HSE06 ΔSCF on r2SCAN+rVV10 geometries gives a C atom (bonded to H, 2 C and Co; one of 5 alike) of intact adsorbed CoCp(CO)2 on dehydrated a-SiO₂ surface carrying free OH groups (1.4 per nm²) alongside strained, exposed Si atoms (adsorption density 0.69 nm⁻²) (remark: its lab check passed, but had no case like this; one small patch, and a learned potential made the glass; the surface is metastable, as it has a lower form; at best metastable, as a reacted form is lower) a C 1s core ionization energy (relative to the vacuum level of the surface with no adsorbate, calibrated using one experimental peak) of 291.73 eV.